{"formula": "InGaZnO4 (R3m) with Sb on 4% of the Zn sites (4.9×10²⁰ cm⁻³)", "case": "crystal with Ga and Zn in separate layers, periodic array of neutral dopants, at the undoped r2SCAN lattice, site symmetry m, no spin-orbit coupling", "xc": "TASK on r2SCAN geometries", "remark": "not checked against measurements; one dopant per cell can't show mixed charge states", "number of free electrons per dopant": 1}
{"formula": "F-43m InSb host with tin incorporated at 6.25% of the indium lattice positions (9.0×10²⁰ cm⁻³)", "case": "periodic array of neutral dopants, at the undoped r2SCAN+rVV10 lattice, no spin-orbit coupling", "xc": "LAK on r2SCAN geometries", "remark": "not checked against measurements", "number of free electrons per dopant": 1}
{"formula": "CdTe (F-43m) with Br on 3.12% of the Te sites (4.5×10²⁰ cm⁻³)", "case": "periodic array of neutral dopants, at the undoped r2SCAN+rVV10 lattice, no spin-orbit coupling", "xc": "HSE06 on r2SCAN geometries", "remark": "not checked against measurements", "number of free electrons per dopant": 1, "calculated band gap of the undoped host [eV]": 1.543}
{"formula": "Y-doped InGaZnO₄ (R3m, 11.1% of Zn sites substituted, 1.4×10²¹ cm⁻³)", "case": "crystal with Ga and Zn in separate layers, periodic array of neutral dopants, at the undoped r2SCAN lattice, no spin-orbit coupling", "xc": "LAK on r2SCAN geometries", "remark": "not checked against measurements", "number of free electrons per dopant": 1}
{"formula": "F-43m AlAs host with tellurium incorporated at 3.12% of the arsenic lattice positions (6.8×10²⁰ cm⁻³)", "case": "periodic array of neutral dopants, at the undoped r2SCAN lattice, no spin-orbit coupling", "xc": "HSE06 on r2SCAN geometries", "remark": "not checked against measurements", "number of free electrons per dopant": 1, "calculated band gap of the undoped host [eV]": 2.086}
{"formula": "wurtzite CdSe (P6₃mc) in which Cl replaces 6.25% of the Se atoms, a dopant density of 1.1×10²¹ cm⁻³", "case": "periodic array of neutral dopants, at the undoped r2SCAN+rVV10 lattice, no spin-orbit coupling", "xc": "r²SCAN", "remark": "not checked against measurements", "number of free electrons per dopant": 1}
{"formula": "In2O3 (Ia-3) with Se on 6.25% of the In sites (1.9×10²¹ cm⁻³)", "case": "periodic array of neutral dopants, site beside 6 O, at the undoped r2SCAN lattice, site symmetry 1, no spin-orbit coupling", "xc": "HSE06 on r2SCAN geometries", "remark": "not checked against measurements; another form is close in energy, and other methods may prefer it; one dopant per cell can't show mixed charge states", "number of free electrons per dopant": 1}
{"formula": "F-doped cubic SrTiO₃ (Pm-3m) with 2.08% of the O sites substituted (1.0×10²¹ cm⁻³)", "case": "periodic array of neutral dopants, at the undoped r2SCAN lattice, no spin-orbit coupling", "xc": "TASK on r2SCAN geometries", "remark": "not checked against measurements; forms that distort the whole host were lower", "number of free electrons per dopant": 1}